Pt6Ni5As [Immm] was studied in r2SCAN, where its theoretical band gap equals 0.00 eV. RhO2H [Pmn21] was studied in HSE06, where its theoretical band gap equals 2.77 eV. Within r2SCAN, MgSr6Ba3 [P21/m] is found to have a theoretical band gap of 0.00 eV. Sc2Br2Cl [C2/m] was studied in HSE06, where its theoretical band gap equals 1.21 eV.